DFT results

| crystal | space group | case | theory | result |
|---|---|---|---|---|
| CrAsSe4 | C2/m | at 600 K | r2SCAN+rVV10 | median group velocity of heat-carrying phonons along the direction of lowest thermal conductivity 1.1 km/s; median τ of heat-carrying phonons along the direction of lowest κ 14 ps |
| Gd2S3-type yttrium sesquioxide | - | at a temperature of 300 K | r2SCAN meta-GGA | v_median of heat carriers along the axis of largest κ 2.7 km/s; median lifetime of heat-carrying phonons along the direction of highest thermal conductivity 1.5 ps |
| ordered WSe0.5S1.5 | Pm, monoclinic | at a temperature of 300 K | r2SCAN+rVV10 | v_median of heat carriers along the axis of largest κ 2.6 km/s; median lifetime of heat-carrying phonons along the direction of highest thermal conductivity 55 ps |
| RbLiHfS3 | Cmcm, orthorhombic | at a temperature of 300 K | r2SCAN meta-GGA | v_median of heat carriers along the axis of largest κ 2.0 km/s; median lifetime of heat-carrying phonons along the direction of highest thermal conductivity 8.7 ps |
| GaAlVF6 | P312, trigonal | at a temperature of 300 K | r2SCAN+U | median group velocity of heat-carrying phonons along the direction of lowest thermal conductivity 1.2 km/s; median τ of heat-carrying phonons along the direction of lowest κ 3.0 ps |
| β-AgVO3 | Cm | at 300 K | r2SCAN meta-GGA | v_median of heat carriers along the axis of largest κ 2.1 km/s; median lifetime of heat-carrying phonons along the direction of highest thermal conductivity 0.33 ps |
| scandium(III) iodide | R-3, rhombohedral | at a temperature of 600 K | r2SCAN+rVV10 | median group velocity of heat-carrying phonons along the direction of lowest thermal conductivity 1.0 km/s; median τ of heat-carrying phonons along the direction of lowest κ 7.4 ps |
| 1T-hafnium(IV) sulfide | - | at a temperature of 300 K | r2SCAN+rVV10 | median group velocity of heat-carrying phonons along the direction of lowest thermal conductivity 1.4 km/s; median τ of heat-carrying phonons along the direction of lowest κ 81 ps |
| MnSnS3 | Pnma, orthorhombic | at a temperature of 300 K | r2SCAN+rVV10 | v_median of heat carriers along the axis of largest κ 1.8 km/s; median lifetime of heat-carrying phonons along the direction of highest thermal conductivity 3.2 ps |
| AgAlSe2 | P-4m2 | at 300 K | r2SCAN+rVV10 | v_median of heat carriers along the axis of largest κ 2.0 km/s; median lifetime of heat-carrying phonons along the direction of highest thermal conductivity 2.4 ps |
| BaCuO2 | Cmcm | at 600 K | r2SCAN meta-GGA | median group velocity of heat-carrying phonons along the direction of lowest thermal conductivity 2.0 km/s; median τ of heat-carrying phonons along the direction of lowest κ 2.5 ps |
| AgIn5S8 | P-42m, tetragonal | at a temperature of 300 K | r2SCAN+rVV10 | v_median of heat carriers along the axis of largest κ 1.3 km/s; median lifetime of heat-carrying phonons along the direction of highest thermal conductivity 9.5 ps |